r2SCAN run on tetragonal Sc2ZrC4 in P4/mmm finished: magnetic moment per atom = 0.0 μ_B/atom
r2SCAN+rVV10 run on monoclinic ordered TlHg1.5Cd1.5SnAsSe6 in C2 finished: calculated Eg = 1.5 eV
r2SCAN run on monoclinic LiGaTi2O6 in Cm finished: bulk modulus B0 = 139 GPa
r2SCAN run on tetragonal TaNi2B2 in I4/mmm finished: volumetric mass density = 11.09 g cm⁻³, formation energy with respect to competing phases = 20 meV atom⁻¹, cohesive energy Ec = 6.48 eV/atom, density of states at the Fermi level = 0.41 per eV per atom
r2SCAN run on trigonal LiNb5C4O2 in P-3m1 finished: bulk modulus B0 = 211 GPa
r2SCAN's bands fitted to HSE06's (with spin-orbit coupling) run on trigonal bismuth telluride in P-3m1, temperature: 600, bands: hse06, doping: 19 finished: bandgap of the input band structure (HSE06 with spin-orbit coupling, negative if the bands overlap) = 0.12 eV
the Bethe-Salpeter equation (on r2SCAN's bands) run on K2Cu3O2I in R-3m finished: BSE-calculated electron–hole binding energy of the lowest-lying spin-singlet exciton = 0.710 eV, energy offset ΔE of the lowest optically bright exciton from the lowest singlet state = 191 meV, energy spacing from the lowest singlet exciton (S1) to the first nondark one = 191 meV, total oscillator strength density of the lowest-lying bright exciton = 1.74 per nm³, lowest bright exciton oscillator strength for optimally polarised light = 2.6 per nm³, singlet–triplet exchange splitting of the lowest exciton = 288.1 meV
r2SCAN+rVV10 run on tetragonal TlCu2S2 in I4/mmm finished: magnetic moment per atom = 0.0 μ_B/atom